hybrid DFT (HSE06) gives Ag2PdCl4 (Cmce) an electronic dielectric constant of 4.02, an optical refractive index of 2.00, a n_max − n_min of 0.049, a sub-bandgap reflectance of 0.112 and an electronic dipole polarizability of 19.8 Å³ per formula unit.
DFT (r2SCAN) predicts that zinc fluorotitanate (ZnTiF₆) (R3̄) has an electronic dielectric constant of 2.54, an ε0 − ε∞ of 6.06, an optical refractive index of 1.59, a n_max − n_min of 0.015, a sub-bandgap reflectance of 0.052 and an electronic dipole polarizability of 8.38 Å³ per formula unit.
r2SCAN and r2SCAN+rVV10 gives Br7 S1 Ta3 (Cm) an electronic dielectric constant of 5.96, an ε0 − ε∞ of 1.41, an optical refractive index of 2.44, a n_max − n_min of 0.484, a sub-bandgap reflectance of 0.176 and an electronic dipole polarizability of 40.9 Å³ per formula unit.
hybrid DFT (HSE06) gives Mn3 O8 Ta2 (I4₁/a) an electronic dielectric constant of 4.44, an optical refractive index of 2.11, a n_max − n_min of 0.021, a sub-bandgap reflectance of 0.127 and an electronic dipole polarizability of 19.9 Å³ per formula unit.
hybrid DFT (HSE06) gives S1 Se4 Zn5 (R3m) an electronic dielectric constant of 5.84, an optical refractive index of 2.42, a n_max − n_min of 0.003, a sub-bandgap reflectance of 0.172 and an electronic dipole polarizability of 32.6 Å³ per formula unit.
DFT (r2SCAN) gives Ag1 Bi1 Mo2 O8 (I4̄) an electronic dielectric constant of 5.51, an ε0 − ε∞ of 61.6, an optical refractive index of 2.35, a n_max − n_min of 0.108, a sub-bandgap reflectance of 0.162 and an electronic dipole polarizability of 23.0 Å³ per formula unit.
hybrid DFT (HSE06) gives Cu4 Se4 Zr1 (I4̄2m) an electronic dielectric constant of 7.37, an optical refractive index of 2.71, a n_max − n_min of 0.006, a sub-bandgap reflectance of 0.213 and an electronic dipole polarizability of 30.4 Å³ per formula unit.
hybrid DFT (HSE06) predicts that Be1 Li1 P1 (P4/nmm) has an electronic dielectric constant of 7.43, an optical refractive index of 2.73, a n_max − n_min of 0.288, a sub-bandgap reflectance of 0.215 and an electronic dipole polarizability of 6.36 Å³ per formula unit.